Calculated properties

## Lu4Te5 (lutetium telluride) (P6_3/mmc, No. 194)
r2SCAN meta-GGA results
elongation of the Wulff polyhedron: 1
Wulff area fraction of the main facet family: 89 %
proportion of the equilibrium crystal habit covered by {001} faces: 89 %

## Ni3Pd13 (Amm2)
r2SCAN meta-GGA results
elongation of the Wulff polyhedron: 1.01
equilibrium crystal shape (ECS) flatness: 1.01
mean surface energy of the equilibrium morphology: 1.61 J/m^2
formation energy at a particle size of 5 nm: 0.188 eV atom⁻¹

## TiTe5 (Cmcm)
r²SCAN+D4 results
elongation of the Wulff polyhedron: 1.31
equilibrium crystal shape (ECS) flatness: 2.46
Wulff area fraction of the main facet family: 48 %
mean surface energy of the equilibrium morphology: 0.23 J/m^2
formation energy at a particle size of 5 nm: -0.343 eV atom⁻¹
particle sphericity from the Wulff construction: 0.78

## Na5InC12(BH4)2 (P2_1/m, No. 11)
r²SCAN+rVV10 results
elongation of the Wulff polyhedron: 1
equilibrium crystal shape (ECS) flatness: 5.14
Wulff area fraction of the main facet family: 72 %
mean surface energy of the equilibrium morphology: 0.56 J/m^2
formation energy at a particle size of 5 nm: -0.074 eV atom⁻¹
particle sphericity from the Wulff construction: 0.60

## Ti2Hf5NaSi7Te7 (Cc, No. 9)
r2SCAN meta-GGA results
elongation of the Wulff polyhedron: 1.03
equilibrium crystal shape (ECS) flatness: 7.99
Wulff area fraction of the main facet family: 78 %
mean surface energy of the equilibrium morphology: 0.28 J/m^2
particle sphericity from the Wulff construction: 0.50

## Zr2Se3 (zirconium selenide) (C2/m, No. 12)
r²SCAN+rVV10 results
elongation of the Wulff polyhedron: 1.09
equilibrium crystal shape (ECS) flatness: 1.05
Wulff area fraction of the main facet family: 34 %
mean surface energy of the equilibrium morphology: 0.73 J/m^2
formation energy at a particle size of 5 nm: -1.452 eV atom⁻¹
particle sphericity from the Wulff construction: 0.90

## Hf4AlN2 (Cmcm)
r²SCAN+rVV10 results
elongation of the Wulff polyhedron: 1.06
equilibrium crystal shape (ECS) flatness: 1
Wulff area fraction of the main facet family: 36 %
mean surface energy of the equilibrium morphology: 2.22 J/m^2
formation energy at a particle size of 5 nm: -1.008 eV atom⁻¹
particle sphericity from the Wulff construction: 0.93

## alpha-Ga2O3 (R-3c, No. 167)
r2SCAN meta-GGA results
remark: with most of the surface rearranged
elongation of the Wulff polyhedron: 1
equilibrium crystal shape (ECS) flatness: 1.15
Wulff area fraction of the main facet family: 57 %
mean surface energy of the equilibrium morphology: 1.43 J/m^2
formation energy at a particle size of 5 nm: -1.959 eV atom⁻¹
particle sphericity from the Wulff construction: 0.94

## MgZr2N3 (magnesium zirconium nitride) (Pnma, No. 62)
r2SCAN meta-GGA results
elongation of the Wulff polyhedron: 1.01
equilibrium crystal shape (ECS) flatness: 1.02
mean surface energy of the equilibrium morphology: 1.44 J/m^2
formation energy at a particle size of 5 nm: -1.587 eV atom⁻¹
particle sphericity from the Wulff construction: 0.82

## BaLaPd2 intermetallic (P2_1/m, No. 11)
r2SCAN meta-GGA results
elongation of the Wulff polyhedron: 1.12
equilibrium crystal shape (ECS) flatness: 1.12
Wulff area fraction of the main facet family: 28 %
mean surface energy of the equilibrium morphology: 0.62 J/m^2
formation energy at a particle size of 5 nm: -0.530 eV atom⁻¹
particle sphericity from the Wulff construction: 0.91

## Pd33Se4 (Cmmm)
r²SCAN+rVV10 results
elongation of the Wulff polyhedron: 1.01
equilibrium crystal shape (ECS) flatness: 3.92
Wulff area fraction of the main facet family: 67 %
mean surface energy of the equilibrium morphology: 0.81 J/m^2
formation energy at a particle size of 5 nm: 0.107 eV atom⁻¹

## Na2Sc24Sb6N21 (C2/m)
r2SCAN meta-GGA results
elongation of the Wulff polyhedron: 1.01
equilibrium crystal shape (ECS) flatness: 2.29
Wulff area fraction of the main facet family: 50 %
mean surface energy of the equilibrium morphology: 0.78 J/m^2
formation energy at a particle size of 5 nm: -1.730 eV atom⁻¹
particle sphericity from the Wulff construction: 0.76